First-principles data

We ran DFT (PBE) on BiIn3O6 (R3) and found that its volume is 14.1 Å³ per atom.
When V7FeO12 (Cm) is calculated with PBE+U, the volume is 10.8 Å³ per atom.
When Fe (I4/mmm) (-2.4% biaxial strain in the (110) plane) is calculated with DFT (PBEsol), the net moment is 0.00 μB per atom. When Fe (bct, I4/mmm) is measured, the saturation moment per atom is 2.2 μB (40 K, 0.8 nm film on MgO(001), Au capped, polarised neutron reflection).
We ran PBE+rVV10L on NiTa2 (Fm-3m, cubic) (uniaxial [001] strain of +1.6%) and found that its density of states within about 0.2 eV of the Fermi level is 1.256 states/eV per atom, its energy relative to the unstrained cell is 2.064 meV/atom and its uniaxial stress, positive in tension is 2.500 GPa.